Calculated properties

[r2SCAN meta-GGA] Cd1 P1 Pd5 (space group P4/mmm, #123), (100) surface, top layer half a plane of Pd2Cd, then Pd3P: surface energy γ = 1.53 J/m²
[r2SCAN meta-GGA] Ba3 In1 Pd3 (space group Cmcm, #63), (001) surface, top layer half a plane of BaPd, then Ba: surface energy γ = 0.61 J/m²
[r2SCAN meta-GGA] Bi2Ir2O7 (space group Fd-3m), (110) surface, ending in half a plane of BiIr over 2 O: surface energy γ = 1.26 J/m²
[r2SCAN meta-GGA] Ir2 Mn1 Te6 (space group C2/m, #12), (100) surface, top layer Te, then Ir: surface energy γ = 0.66 J/m²
[r2SCAN meta-GGA] barium zinc fluoride (BaZnF4) (space group Cmc2_1, #36), (100) surface, top layer BaZnF4, then BaZnF4: surface energy γ = 0.54 J/m²
[r2SCAN meta-GGA] Mn1 Rh2 Sb1 (space group I4/mmm, #139), (112) surface, top layer Mn1 Rh2 Sb1, then Mn1 Rh2 Sb1: surface energy γ = 1.15 J/m²
[r2SCAN meta-GGA] murashkoite (iron monophosphide), (101) surface, top layer P, then P and 2 Fe: surface energy γ = 1.77 J/m²
[r2SCAN+U+rVV10] Cl6 Rb2 W1 (space group C2/m, #12), (20-1) surface, top layer RbCl3, then W: surface energy γ = 0.17 J/m²
[r2SCAN meta-GGA] Sr2GdRuO6 (space group P21/c), (10-1) surface, ending in O over O and O: surface energy γ = 1.25 J/m²
[r2SCAN meta-GGA] strontium magnesium fluoride (SrMgF4) (space group Cmc2_1, #36), (110) surface, top layer F, then Sr: surface energy γ = 0.77 J/m²
[r2SCAN meta-GGA] aluminum selenite (Al2(SeO3)3) (space group P6_3/m, #176), (10-10) surface, top layer O, then Se and 2 O: surface energy γ = 0.51 J/m²
[r2SCAN+rVV10] Tl3VSe4 (space group I-43m), (110) surface, ending in half a plane of Tl over Se: surface energy γ = 0.28 J/m²
[r2SCAN meta-GGA] Ni1 Sn3 Sr1 (space group I4mm, #107), (100) surface, top layer Ni1 Sn3 Sr1, then Ni1 Sn3 Sr1: surface energy γ = 0.63 J/m²
[r2SCAN meta-GGA] O5 Si1 Zn2 (space group Imm2, #44), (110) surface, top layer half a plane of O, then ZnO: surface energy γ = 1.07 J/m²
[r2SCAN meta-GGA] La1 O6 Pt1 Sr2 (space group P2_1/c, #14), (010) surface, top layer O, then O and Sr: surface energy γ = 1.10 J/m²
[r2SCAN+U] FeSiO3 (space group C2/c), (010) surface, ending in FeO2 over Fe: surface energy γ = 0.85 J/m²
[r2SCAN meta-GGA] Ir1 Rh4 Y5 (space group P4/mmm, #123), (001) surface, top layer half a plane of Y, then Rh, Y, Rh, Y and Ir: surface energy γ = 1.83 J/m²
[r2SCAN meta-GGA] Heusler YPd2Sn, (110) surface, top layer YPd2Sn, then YPd2Sn: surface energy γ = 1.05 J/m²
[r2SCAN meta-GGA] Au2 P3 (space group C2/m, #12), (010) surface, top layer half a plane of Au, then 2 P: surface energy γ = 0.85 J/m²
[r2SCAN+rVV10] La5YP6 (space group C2/m), (010) surface, ending in La2P2 over LaYP2: surface energy γ = 1.41 J/m²
[r2SCAN meta-GGA] Ga5 W2 (space group P4/mbm, #127), (100) surface, top layer half a plane of Ga, then Ga and W: surface energy γ = 1.45 J/m²
[r2SCAN meta-GGA] Au4 Mg1 Y1 (space group C2/m, #12), (11-2) surface, top layer Au4 Mg1 Y1, then Au4 Mg1 Y1: surface energy γ = 0.88 J/m²
[r2SCAN meta-GGA] Ru2 Sn2 Zn3 (space group Pnma, #62), (100) surface, top layer ZnSn (out of RuZnSn2), then RuSn (out of RuZnSn2), Zn, RuZn, RuZn, Zn, RuZnSn2, RuZnSn2 and Zn: surface energy γ = 1.62 J/m²
[r2SCAN meta-GGA] chromium(III) telluride (Cr2Te3) (space group P-31c, #163), (0001) surface, top layer half a plane of Cr, then 3 Te: surface energy γ = 0.43 J/m²